{"formula": "ordered In₀.₄Al₀.₆As", "sg": "#8", "case": "(010) surface, t_film = 8.3 Å", "xc": "HSE", "E_surf [J m-2]": 0.66}
{"formula": "Al₅Ni₂Pt₂Rh", "case": "(110) slab, about 8 Å thick, orientation given in the ordered crystal's axes, with cobalt in place of the outermost platinum", "xc": "GGA-PBEsol", "workfunction [eV]": 4.82}
{"formula": "Fe6Co", "sg": "R-3m", "case": "(0001) surface, 11.3 Å film", "xc": "BEEF-vdW", "workfunction [eV]": 4.28}
{"formula": "Hg₂In₃Li₃S₈", "sg": "#81", "xc": "TPSS", "remark": "doubtful: it includes the strain energy of another functional's geometry", "formation enthalpy [eV/atom]": -0.74}
{"formula": "Ni₆SeSnTe", "sg": "#107", "case": "(100) surface, t_film = 7.4 Å", "xc": "HSE", "workfunction [eV]": 4.59}
{"formula": "Al₂GeO₄", "sg": "#40", "xc": "HSE", "cell length a [Å]": 8.119, "lattice constant b [Å]": 9.609, "lattice parameter c [Å]": 4.971}
{"formula": "Al₂CO", "sg": "#122", "case": "(110) surface, t_film = 6.2 Å", "xc": "LDA", "remark": "doubtful: it includes the strain energy of another functional's geometry", "E_surf [J m-2]": 2.16}
{"formula": "Ag₂Au₃In₂", "sg": "#12", "case": "(110) surface, t_film = 7.6 Å", "xc": "LDA", "workfunction [eV]": 4.46}
{"formula": "ordered Mg₀.₅Zn₀.₅Ni₂", "sg": "#216", "case": "In_Zn, 1 of 4 replaced", "xc": "r²SCAN", "energy of substitution [eV]": -0.19}
{"formula": "Ag₂BaSn₂", "sg": "#139", "case": "Ca_Ba, 1 of 5 replaced", "xc": "HSEsol", "DOS within ~0.4 eV of E_F [states/eV per atom]": 0.311}
{"formula": "B₄C₄Li₃Na", "sg": "#187", "xc": "HSEsol", "C33 [GPa]": 215.7, "C44 [GPa]": 37.28, "largest normal-mode wavenumber at the simulation cell's Brillouin-zone center [cm^-1]": 1201, "ΔE_mix vs. P6̄m2 NaBC and P6̄m2 LiBC [meV atom⁻¹]": 31.75, "ν (Hill average)": 0.202}
{"formula": "As₄Ga₃In₂Sb", "sg": "#22", "case": "Hg_In, 1 of 6 replaced", "xc": "r²SCAN", "cell length a [Å]": 5.860, "lattice constant b [Å]": 5.865, "lattice parameter c [Å]": 30.30, "average distance from the dopant site to its 4 nearest neighbors [Å]": 2.684, "relative variation of the volume per atom [%]": -0.419}
{"formula": "Cu₂GeSe₃TeZn", "sg": "#8", "xc": "r²SCAN", "volume [Å3/atom]": 23.1}
{"formula": "Pb₇Se₄Te₃", "sg": "#8", "case": "neutral Se_Pb (site 2 of 7), 42-atom supercell, elemental reference states", "xc": "GGA-PBEsol", "defect formation enthalpy ΔH_f [eV]": 2.24}
{"formula": "Sc2Zr2Se5S", "sg": "Pm", "xc": "GGA-PBEsol", "volume [Å3/atom]": 22.8}
{"formula": "AgMgPdY", "sg": "#216", "xc": "v2-sregTM", "DOS within ~0.2 eV of E_F [states/eV per atom]": 0.660, "Fermi velocity averaged over the Fermi surface [10⁵ m/s]": 5.828}
{"formula": "LaTi2Rh2", "sg": "I4/mmm", "case": "(100) surface, 8.5 Å film", "xc": "r²SCAN", "calculated energy gap [eV]": 0.00}
{"formula": "MnSe₄Sn", "sg": "#10", "xc": "PBEsol+SOC", "calculated energy gap [eV]": 0.00}
{"formula": "Au₂Nb", "sg": "#191", "case": "(112̄0) surface, t_film = 9.2 Å", "xc": "GGA-PBEsol", "E_surf [J m-2]": 2.04}
{"formula": "ramsdellite O₂Ti", "case": "P_O (site 1 of 2), 1 of 16 replaced", "xc": "r²SCAN", "cell length a [Å]": 9.537, "lattice constant b [Å]": 2.981, "lattice parameter c [Å]": 5.066, "average distance from the dopant site to its 3 nearest neighbors [Å]": 2.395, "relative variation of the volume per atom [%]": 5.793}
{"formula": "La₃Y₂", "sg": "#166", "case": "(0001) surface, t_film = 14.6 Å", "xc": "HSE", "remark": "doubtful: it includes the strain energy of another functional's geometry", "E_surf [J m-2]": 0.69}
{"formula": "AgCu₃", "sg": "#123", "xc": "MACE-MPA-0 (machine-learned potential)", "volume [Å3/atom]": 13.6}
{"formula": "stannite Cu₂HgSiTe₄", "case": "Pt_Si, 1 of 5 replaced", "xc": "HSE", "remark": "doubtful", "calculated largest energy gap near the Fermi level [eV]": 0.207, "calculated energy of the lowest unoccupied state relative to the highest occupied state [eV]": 0.207}
{"formula": "InLiO₆Si₂", "sg": "#15", "case": "Al_Si, 1 of 8 replaced", "xc": "PET-OMat-S (machine-learned potential)", "energy of substitution [eV]": 1.64}